First-principles data

| Crystal | Symmetry | System | Method | Remark | Result |
|---|---|---|---|---|---|
| PbSn2Te3 | Immm | (010) face, film thickness 12.7 Å | r2SCAN meta-GGA | - | ionization potential 4.29 eV |
| NiBF5 | C2/c | O_F (site 1 of 3), 1-in-20 replacement | PBEsol+DMFT | not the ground state | largest lasting moment of a d shell in the paramagnet 1.931 μB; largest instantaneous moment of a d shell 1.948 μB |